LAK + Boltzmann transport with a constant mean free path gives TaNiAs in Pnma (r2SCAN structure, axes b < a < c) (remark: the same calculation in r2SCAN missed its lab check; a component's sign depends on the scattering that is assumed) an ordinary Hall coefficient R<sub>0</sub> at 295 K in a weak field parallel to a (negative for electron-like carriers) of 15.7 ×10⁻¹⁰ m³/C, a 295 K ordinary Hall coeff. (low field, B along b, − for electrons, + for holes) of 54.2 ×10⁻¹⁰ m³/C, an ordinary Hall resistivity per unit field ρ<sub>H</sub>/B at 295 K for weak B along c (negative for electron-like conduction) of 4.96 ×10⁻¹⁰ m³/C and an ordinary Hall coefficient R<sub>0</sub> in the weak-field limit at 295 K, averaged over directions (negative for electron-like carriers) of 24.9 ×10⁻¹⁰ m³/C.

r2SCAN gives an H atom (neighbours Zn at 1.55 Å (which has 2 O); nearest O at 2.74 and 2.77 Å) at an O vacancy holding one H (charge 0; as H on metal; the missing O was bonded to 1 In, 1 Ga and 1 Zn; nearest metals Zn at 2.1 Å, Ga at 2.2 Å, In at 2.3 Å, Zn at 2.8 Å and In at 3.0 Å) in reduced-density amorphous InGaZnO<sub>4</sub> (ρ = 5.24 g cm⁻³) (remark: not checked against measurements; a learned potential made the glass; this form is never the stable one in HSE06) an isotropic hyperfine coupling a<sub>iso</sub>(¹H) of 63.8 MHz, a principal ¹H hyperfine coupling constant of least magnitude of 61.8 MHz, a second-strongest principal hyperfine coupling to the hydrogen-1 nucleus of 62.4 MHz and an A<sub>max</sub>(¹H) (hyperfine principal value of largest magnitude) of 67.2 MHz.

r2SCAN predicts that an O atom (bonded to 1 In and 3 Ga; 3.28 Å from the defect) at interstitial H (charge -1; as H on metal; nearest metals In at 1.8 Å, In at 2.0 Å, In at 3.0 Å, Ga at 3.0 Å and Zn at 3.2 Å) in amorphous phase of In-Ga-Zn-O with 2:1:2 cation stoichiometry (remark: such values missed their lab check; a learned potential made the glass; usually not the lowest form at this charge) has an electric quadrupole coupling constant C_Q of the O-17 nucleus of -1.90 MHz and a η (EFG) of 0.58.

TASK on r2SCAN geometries gives Zr-substituted InGaZnO<sub>4</sub> (R3m, 25% of the Zn sublattice, 3.1×10²¹ cm⁻³) (gallium and zinc occupying different crystal layers, neutral dopant superlattice, r2SCAN cell parameters of the undoped host, SOC excluded) (remark: the same calculation in HSE06 missed its lab check) a conduction-electron optical mass m<sub>opt</sub> of 0.831 m_e and a bare free-carrier plasmon energy of 3.19 eV.

transition-state theory on PBE0-D3(BJ) gives the gas-phase reaction Nb(NtBu)(NEt2)3 + HF → Nb(NtBu)F(NEt2)2 + HNEt2 (remark: not checked against measurements; the reactants first form a complex; the barrier from the reactants' complex may be much higher) a decadic logarithm of the rate per molecule (s⁻¹) at T = 200 °C with 100 Pa of the co-reactant of 6.2, a decadic logarithm of the rate per molecule (s⁻¹) at T = 300 °C with 100 Pa of the co-reactant of 5.5 and a decadic logarithm of the rate per molecule (s⁻¹) at T = 400 °C with 100 Pa of the co-reactant of 5.0.

a collision-limit estimate on r2SCAN-D4//PBE0-D3(BJ) gives the gas-phase reaction InMe2(NH2) → InMe(NH2) + Me (remark: not checked against measurements) a log10 of the upper limit to the high-pressure-limit rate constant (s⁻¹) at 200 °C of -8.0, a log10 of the upper limit to the high-pressure-limit rate constant (s⁻¹) at 300 °C of -3.4 and a log10 of the upper limit to the high-pressure-limit rate constant (s⁻¹) at 400 °C of -0.1.

HSE06 gives a gallium vacancy in zinc-blende gallium arsenide (charge -2, spin 1/2, about C3v symmetry, nucleus: Ga with 4 As at 2.45 to 2.48 Å, 2.45 Å from the atom with the most spin, mean of 3 alike) (remark: sensitive to the k-mesh) a ∫(ρ↑ − ρ↓) dV over the atom's Voronoi cell of 0.017 electrons, a s-projected spin magnetization within the atom's PAW sphere of -0.002 electrons, an integrated p spin density inside the atomic PAW sphere of 0.004 electrons and a d-projected spin magnetization within the atom's PAW sphere of 0.008 electrons.

optB88-vdW//rev-vdW-DF2 gives the surface reaction HCOO_ads → CO<sub>2</sub>_ads + H_ads on Rh(111) with 6.0 × 10¹⁴ cm⁻² of preadsorbed CO (1.01 nm² surface supercell) (remark: the same calculation in rev-vdW-DF2 missed its lab check on clean surfaces' barriers; the barrier may be too high, as the path starts above the reactants' lowest state) a forward barrier E<sub>a</sub>,fwd, referenced to the adsorbed reactant of 1.15 eV, a reverse activation barrier from the separately adsorbed products of 1.02 eV and a ΔE<sub>a</sub>,app (covered − clean), with gas-phase reference states of 0.09 eV.

HSE06 predicts that an O vacancy with added F near the interface of amorphous SiO2 on amorphous InGaZnO4 (1.3 Å into the amorphous InGaZnO4 from interface 1) (remark: one site in one model; a lower structure may be missing; not checked against measurements) has a detachment energy of fluorine as a free atom when the Fermi level lies at the valence band edge of amorphous InGaZnO<sub>4</sub> of 2.46 eV, an E<sub>bind</sub> of F (isolated-atom reference, positive = stable against loss of the atom), E<sub>F</sub> at mid-gap of amorphous InGaZnO<sub>4</sub> of 3.77 eV and a binding energy with respect to atomic F (positive = exothermic binding) at E<sub>F</sub> = E<sub>C</sub> of amorphous InGaZnO<sub>4</sub> of 5.08 eV.

r2SCAN+rVV10 gives the reaction Si-Si + H2O → Si-OH + H-Si of one molecule with one Si-Si bond in Si<sub>40</sub>C<sub>44</sub>H<sub>60</sub> model of a-SiC:H at 42 at% H (at one 2.49 Å bond picked for a low product, with the attacked Si bonded to 1 H, 2 C and 1 Si, and the leaving Si to 3 C and 1 Si at angles of 98°, 107° and 135° to the bond, with the molecule beside it, before it reacts) (remark: the glass is a bond-switching model) an attacked-Si Bader charge of 2.14 e, a Bader charge on the leaving Si atom of 1.84 e, an AIM charge on the oxygen atom from the reactant molecule of -1.24 e and a QTAIM charge of the transferred H atom of 0.60 e.

transition-state theory on r2SCAN+rVV10 gives the reaction [C4H12NSi]* + Mo(cht)(CO)3 → [C4H12NSi]Mo(cht)(CO)2* + CO (Mo(cht)(CO)3 = tricarbonyl(cycloheptatriene)molybdenum) at a full inhibitor layer of bis(dimethylamino)dimethylsilane (bound by SiMe2(NMe2)2 + H* → SiC4H12N* + C2H7N; 2.1 per nm²), less one molecule per cell, on amorphous SiO<sub>2</sub> with 4.1×10¹⁴ OH/cm² (at a gas pressure of 10 Pa, in a 1.45 nm² simulation cell) (remark: not checked against measurements; a lower path may exist; from a constrained structure, not a true saddle; one patch of a glass that a learned potential made; the constraint may raise the top; the reference layer relaxed to a lower form; the slab has a lower form; with estimated vibrations) a log10 of the site-normalised net rate (s⁻¹) at 150 °C, parallel reactions not considered of -15.5, a log10 of the site-normalised net rate (s⁻¹) at 250 °C, parallel reactions not considered of -12.8 and a log10 of the site-normalised net rate (s⁻¹) at 350 °C, parallel reactions not considered of -11.0.

r2SCAN gives phosphorus at the indium position in c-indium oxide (charge +2, on the In site with 6 O at 2.13 to 2.23 Å, atom: O with 1 P at 1.59 Å and 3 In at 2.37 to 2.44 Å, 1.6 Å from the defect) a ground-state q<sub>Bader</sub>(O) of -1.48 e and a shift in the QTAIM atomic charge of O from its value in the defect-free crystal of -0.19 e.

rev-vdW-DF2 gives Si<sub>2</sub>H<sub>6</sub>(ads) → SiH<sub>3</sub>SiH<sub>2</sub>(ads) + H(ads) on acetylacetonate-covered Ir(111) (3.1 ligands/nm²) (1.61 nm² cell, acac: acetylacetonate) (remark: the layer has a lower arrangement that the search missed; the barrier may be too high, as the path starts above the reactants' lowest state; the layer rearranges into a higher form than its reference, and a lower one may exist; the search may have missed a lower arrangement of the layer; the saddle is mainly another motion than the bond's breaking) a silicon-hydrogen distance in the activated complex (bond being broken) of 1.56 Å, a ν‡ (magnitude of the imaginary frequency, fixed slab) of 76 1/cm, a Bader charge on the adsorbate in the transition state (net) of 0.01 e and an E<sub>ZPE</sub>(TS) − E<sub>ZPE</sub>(IS) of -0.05 eV.

RPBE//r2SCAN+rVV10 predicts that gaseous InF2(CH3) (remark: only r2SCAN+rVV10 has a lab check's verdict) has a ΔE for 2 monomers → dimer, per dimer of -1.46 eV.

PBE0-D3(BJ) predicts that the gas-phase reaction IrCl(PF3)2 + H2 → IrH(PF3)2 + HCl has an imaginary frequency of the transition state (absolute value) of 518 1/cm, a r<sub>TS</sub>(H-H, breaking) of 1.771 Å, an internuclear distance of the partially broken Ir-Cl bond in the activated complex of 2.473 Å, a forming Cl-H bond length in the transition state of 1.318 Å and a forming Ir-H bond length in the transition state of 1.661 Å.

r2SCAN+rVV10 predicts that the band of the symmetric N-H stretch of weakly hydrogen-bonded NH2 bonded to Si (2 modes per cell) at the reacting site after the step Mo(CO)6 → Mo(CO)5* + CO on β-Si<sub>3</sub>N<sub>4</sub>(0001) surface terminated with 6.0 NH<sub>2</sub> and 6.0 NH per nm² (1.5 nm² supercell) (remark: such values missed their lab check in r2SCAN+rVV10; the product may have lower forms) has a harmonic vibrational frequency of the band's lowest mode of 3504 1/cm and a harmonic wavenumber of the highest mode in the band of 3534 1/cm.